DFT results

Compound  Space group  System  Method  Remark  Result
SnSSe  -  2D sheet, 2L, θ = 180°, S atop S  HSE03  doubtful  valence band maximum below the vacuum level 6.2 eV
GaS  -  sheet, two layers, parallel, S over S  LDA (VWN)  -  theoretical band gap E_g 2.1 eV
In2GaAlAs2P2  Pm  2 + 2 superlattice  DFT-PBEsol  -  theoretical band gap E_g 0.7 eV
Cd4TeSSe2  P3m1  1 + 1 superlattice  DFT-PBEsol  -  ΔH_f -0.5 eV atom⁻¹
Ti₂PdPtGeSi  P-4m2, tetragonal  superlattice with a 2 + 2 repeat  revTPSS  doubtful  average electron effective mass 1.09 m₀
Al₂AsP  P4/mmm, tetragonal  superlattice with a 1 + 1 repeat  GFN1-xTB (tight binding)  -  volume 17 A^3/atom
ZrBr4  P2/c  -  PBE+D3(BJ)  -  volume 32 A^3/atom
TaTiRu2Rh2Co2  Pmmm  2 + 2 superlattice  rSCAN  doubtful: it includes the strain energy of another functional's geometry  ΔH_f -0.3 eV atom⁻¹
MnCoAs₄ (manganese cobalt arsenide)  P2/m, monoclinic  -  DFT (LDA)  -  near-Fermi-level density of states (DOS, window half-width ≈ 0.4 eV) 0.494 states/eV per atom; spin polarisation near the Fermi level -31.05 %; largest local spin magnetic moment μ_spin 0.539 μB
WSeTe  -  2D sheet  HSE06@PBE  -  theoretical band gap E_g 1.9 eV
MnS₂ (manganese disulphide)  -  2D sheet, two monolayers stacked with a 180° twist, sulfur above manganese  PBE+D3(BJ)  -  work function 5.7 eV
Ti-Al-Bi compound Ti₂AlBi  Pmma, orthorhombic  -  DFT (LDA)  doubtful  ΔH_f -0.1 eV atom⁻¹